Simulation summary

DFT-PBEsol run on ordered In0.8Ga0.2P0.6As0.4 (space group Imm2, #44) finished: lowest q = 0 optical phonon frequency ν_opt (minus sign if imaginary) = 43.55 cm-1, lattice thermal conductivity at 300 K, averaged over x, y and z = 17.41 W/m-K, average κL at 300 K (isotopically pure) = 17.48 W/m-K
DFT-HSE06 run on FeB (space group Cmcm) (remark: doubtful) finished: lowest q = 0 optical phonon frequency ν_opt (minus sign if imaginary) = 204.3 cm-1